According to TASK on r2SCAN geometries, MgZnO<sub>2</sub> in space group Pmc2₁ doped to 2.6×10²¹ cm⁻³ with Ga on the Mg sublattice (12.5% of sites) (ordered alloy, neutral dopants in a periodic supercell, undoped r2SCAN lattice parameters, without SOC) (remark: the same calculation in HSE06 missed its lab check) has an optical (conductivity) effective mass of electrons in the a direction (undoped host, RBA, same carrier density) of 0.585 m_e, a m<sub>opt</sub>,b of the pristine host under rigid-band electron doping to the same carrier concentration of 0.621 m_e and an electron optical mass parallel to c for the rigid-band host at equal carrier concentration of 0.593 m_e.